Simulation summary

formula; symmetry; case; functional; result; experiment
InAlO3; P63/mmc; -; r2SCAN+rVV10; atomic volume 10.8 A^3/atom; -
pyrochlore Hg2Ru2O7; -; He_i defect; r²SCAN; "binding energy of a single interstitial He atom -1.09 eV; relaxation volume of one He interstitial 2.9 Å^3; M_tot(host cell + one He atom) − M_tot(host cell) 0.00 μB"; -
YTi2Ir2; I4/mmm; (112) surface; r²SCAN; specific surface energy 1.95 J m⁻²; -
CuPd(CN)4; Cmcm; -; r2SCAN+rVV10; theoretical Eg 1.70 eV; -
monoclinic SmNbO4; -; -; r2SCAN+rVV10; atomic volume 12.8 A^3/atom; -
Sr3Rh4Ga4; I-43m; -; r²SCAN; "ρ 6.82 g/cm^3; formation energy ΔEcp relative to the most competing phases 29 meV atom⁻¹; E_coh 4.20 eV per atom; D(EF) 0.45 per eV per atom"; -
Zr2Ni3Ge4; Cmce; -; r²SCAN; magnetic moment per atom 0.00 μB per atom; -
LiSr8; I4/mmm, tetragonal; (110) surface; r²SCAN; vacuum work function 2.60 eV; -
lithiowodginite (LiTa3O8); -; -; r²SCAN; "ρ 8.18 g/cm^3; formation energy ΔEcp relative to the most competing phases -10 meV atom⁻¹; E_coh 7.02 eV per atom"; -
Bi2Se; P-3m1, trigonal; -; r2SCAN+D4; theoretical Eg 0.00 eV; -
Sc16IrC8; P-3m1, trigonal; -; r²SCAN; magnetic moment per atom 0.00 μB per atom; -
Hg3Se2S; Cc, monoclinic; -; r2SCAN+rVV10; magnetic moment per atom 0.00 μB per atom; -
Cu2In2TeS3; C2, monoclinic; -; r²SCAN; "modulus of rigidity 26 GPa; Young's modulus E 68 GPa"; -
gamma′-GaSe; -; start: r²SCAN; GW (G0W0 from r2SCAN); theoretical Eg 2.09 eV; GaSe (layered): band gap = 2.05 eV
Dy5Zn3; I4/mcm, tetragonal; -; r²SCAN; atomic volume 25.2 A^3/atom; -
Sn3GeO5; P21, monoclinic; -; r²SCAN; "modulus of rigidity 27 GPa; Young's modulus E 66 GPa"; -
ZnBe2Te3; Cc, monoclinic; -; r²SCAN; "ρ 5.27 g/cm^3; formation energy ΔEcp relative to the most competing phases 10 meV atom⁻¹; E_coh 3.14 eV per atom"; -
Ta2NbOs; Fm-3m; (331) surface; r²SCAN; specific surface energy 3.08 J m⁻²; -
Bi2SnSe4; R-3m; -; r²SCAN; bulk modulus B 26 GPa; -
Nb2Mn3Al; P63/mmc, hexagonal; double counting: fixed, kelvin: 600; r2SCAN+DMFT at 600 K with a fixed double counting, paramagnetic; DMFT gap in the paramagnetic phase 0.0 eV; -
Ca3RhSb2; Pnma, orthorhombic; -; r2SCAN+rVV10; magnetic moment per atom 0.00 μB per atom; -
La2NiRuO6; P21/c; -; r2SCAN+U; bulk modulus B 167 GPa; -
Pt11GaGe24; P2/m, monoclinic; -; r²SCAN; magnetic moment per atom 0.00 μB per atom; -
B-Nb2O5; C2/c, monoclinic; Li_i defect; r2SCAN, against HSE06's band edges; "donor ionisation energy (EC − ED) 0.17 eV; depth of the defect's deepest level from the nearer band edge 0.17 eV"; -
SrPd4Al8; I4/mmm, tetragonal; -; r2SCAN+rVV10; "Wulff shape elongation 1; flatness of the crystal's equilibrium form 1.02; proportion of the equilibrium particle surface occupied by the dominant facet type 21 %; average surface energy γ_avg of the Wulff particle 1.53 J m⁻²; formation energy of a 5 nm nanoparticle -0.475 eV per atom; sphericity (Wulff construction) 0.97"; -
monoclinic Dy2O3; -; -; r²SCAN; ΔHf -3.88 eV per atom; Dy2O3 (Ia-3): formation enthalpy = -1866 kJ/mol (298 K)
Hf2NbTe2; I4/mmm, tetragonal; -; r2SCAN+rVV10; "ρ 9.75 g/cm^3; formation energy ΔEcp relative to the most competing phases -39 meV atom⁻¹; E_coh 5.72 eV per atom; D(EF) 0.43 per eV per atom"; -
Mg2ZrO4; C2/m, monoclinic; C_i defect; r2SCAN, against HSE06's band edges; "donor ionisation energy (EC − ED) 2.28 eV; EA − EV 3.28 eV; depth of the defect's deepest level from the nearer band edge 2.52 eV"; -
VFeCoGa; F-43m, cubic; -; r²SCAN; ΔE for the lowest-energy site swap of two unlike atoms -0.04 eV; -
Fe2Co5Ni5; C2/m, monoclinic; -; r²SCAN; bulk modulus B 209 GPa; -
KAlO2; I-42d; neutral Al vacancy, Al-rich; r2SCAN+rVV10; ΔEf 13.29 eV; -
A15 Mo3Si; Pm-3n, cubic; (100) surface; r²SCAN; vacuum work function 4.35 eV; -